Relaxed structures from a DFT study of a free-standing (011) film of 8 cation layers cut from monoclinic (P21/c) Hf0.5Zr0.5O2; Hf and Zr in alternate planes, with 3 × (O replaced by NH) on each face per 38 Å² cell

They can include metastable forms, forms that only their symmetry keeps from distorting, and reference structures, such as a clean host or a free molecule. Many lattices were held, and may come from another functional. Learned potentials proposed many of the starting structures, and made any amorphous part.

A film (6 H, 8 Hf, 6 N, 26 O and 8 Zr atoms), relaxed in r2SCAN+rVV10:
54
Lattice="5.1073 0 0 0.8419 7.3607 0 0 0 29.3" pbc="T T F"
H 4.379 6.63 6.975
H 5.219 2.959 7.126
H 4.172 0.751 7.202
N 3.489 0.092 7.565
N 0.921 2.778 7.716
O 1.705 6.333 8.136
Zr 2.201 4.363 8.412
Hf 1.742 0.941 8.52
O 4.143 4.784 8.792
O 2.989 2.481 9.119
Zr 5.192 6.532 9.653
N 0.22 1.035 9.947
Hf 4.729 3.034 10.006
O 1.194 4.574 10.131
O 3.418 7.308 10.22
O 3.566 3.735 11.534
O 5.778 6.444 11.748
Zr 1.371 0.631 11.804
O 0.768 2.715 11.9
Hf 1.824 4.626 12.2
O 3.161 1.198 12.71
O 2.979 6.194 12.762
Zr 4.294 2.771 13.367
O 5.353 4.735 13.666
Hf 4.711 6.775 13.669
O 0.331 0.893 13.784
O 2.553 3.703 13.945
O 2.7 0.018 15.231
O 4.929 2.804 15.43
Zr 1.384 4.309 15.54
O 0.759 6.37 15.567
Hf 0.972 0.933 15.829
O 2.144 2.494 16.426
O 3.135 4.854 16.474
Zr 4.294 6.442 17.047
O 4.504 1.058 17.315
Hf 3.873 3.072 17.352
O 5.454 4.524 17.48
O 1.7 0.031 17.641
O 2.678 3.585 18.988
N 4.91 6.43 19.091
Zr 0.506 0.587 19.211
O 5.048 2.674 19.241
Hf 0.916 4.588 19.578
O 2.101 6.125 20.207
O 2.088 1.191 20.36
Zr 3.469 2.684 20.669
Hf 3.948 6.728 20.76
O 4.442 0.903 21.19
N 4.49 4.701 21.23
N 1.837 3.556 21.731
H 1.144 2.909 22.095
H 4.9 4.518 22.144
H 1.883 4.374 22.325

A film (6 H, 8 Hf, 6 N, 26 O and 8 Zr atoms), relaxed in r2SCAN+rVV10:
54
Lattice="5.1073 0 0 0.8419 7.3607 0 0 0 30.9" pbc="T T F"
H 1.768 3.738 7.021
H 3.128 4.653 7.069
N 2.415 4.212 7.638
H 0.994 6.474 8.642
O 0.685 2.853 9.638
N 1.423 6.554 9.567
Zr 2.199 4.323 9.696
Hf 1.512 1.058 10.172
O 3.05 2.479 10.42
O 3.969 4.952 10.48
Zr 5.172 6.462 11.347
Hf 4.672 3.112 11.483
N 0.173 1.077 11.613
O 2.565 0.066 11.659
O 1.151 4.609 11.662
O 3.529 3.705 13.074
O 5.791 6.469 13.341
Zr 1.382 0.664 13.398
O 0.775 2.745 13.488
Hf 1.812 4.62 13.711
O 3.021 6.201 14.231
O 3.161 1.207 14.288
Zr 4.296 2.793 14.91
O 5.351 4.749 15.218
Hf 4.703 6.777 15.241
O 0.333 0.891 15.342
O 2.569 3.752 15.495
O 3.516 7.354 16.784
O 4.929 2.81 16.981
Zr 1.385 4.313 17.083
O 0.749 6.375 17.13
Hf 0.963 0.94 17.392
O 2.151 2.495 17.957
O 3.12 4.859 18.05
Zr 4.287 6.44 18.606
O 4.497 1.061 18.868
Hf 3.869 3.076 18.907
O 5.448 4.522 19.036
O 1.701 0.05 19.203
O 2.666 3.572 20.543
N 4.905 6.431 20.648
Zr 0.5 0.588 20.771
O 5.039 2.674 20.799
Hf 0.908 4.586 21.133
O 2.097 6.122 21.757
O 2.076 1.188 21.931
Zr 3.46 2.683 22.226
Hf 3.941 6.727 22.317
O 4.435 0.901 22.747
N 4.482 4.7 22.786
N 1.83 3.559 23.288
H 1.138 2.913 23.654
H 4.891 4.516 23.7
H 1.876 4.379 23.879

A film (6 H, 8 Hf, 6 N, 26 O and 8 Zr atoms), relaxed in r2SCAN+rVV10:
54
Lattice="5.1073 0 0 0.8419 7.3607 0 0 0 31" pbc="T T F"
H 2.369 3.862 7.024
H 3.558 4.925 7.389
N 2.816 4.359 7.784
H 4.966 2.997 8.856
N 0.633 2.844 9.506
Zr 2.167 4.385 9.756
O 1.451 6.515 9.82
Hf 1.475 1.027 10.226
O 2.939 2.532 10.554
O 3.95 4.977 10.594
Zr 5.177 6.464 11.448
Hf 4.631 3.125 11.573
N 0.151 1.104 11.669
O 2.579 0.105 11.754
O 1.119 4.59 11.763
O 3.517 3.704 13.176
O 5.787 6.481 13.425
Zr 1.388 0.676 13.468
O 0.761 2.738 13.581
Hf 1.8 4.621 13.802
O 3.014 6.207 14.31
O 3.15 1.212 14.388
Zr 4.291 2.792 15.008
O 5.343 4.754 15.304
Hf 4.694 6.781 15.334
O 0.325 0.89 15.434
O 2.56 3.757 15.588
O 3.508 7.35 16.876
O 4.923 2.814 17.075
Zr 1.38 4.315 17.174
O 0.742 6.374 17.224
Hf 0.957 0.941 17.482
O 2.146 2.495 18.049
O 3.113 4.86 18.147
Zr 4.282 6.44 18.702
O 4.492 1.062 18.96
Hf 3.862 3.077 19.003
O 5.442 4.523 19.131
O 1.696 0.052 19.295
O 2.661 3.572 20.638
N 4.901 6.433 20.743
Zr 0.496 0.59 20.863
O 5.034 2.674 20.894
Hf 0.904 4.586 21.227
O 2.094 6.122 21.848
O 2.072 1.19 22.024
Zr 3.456 2.683 22.323
Hf 3.937 6.728 22.412
O 4.43 0.902 22.843
N 4.479 4.702 22.88
N 1.828 3.559 23.386
H 1.135 2.915 23.754
H 4.889 4.518 23.794
H 1.875 4.38 23.976
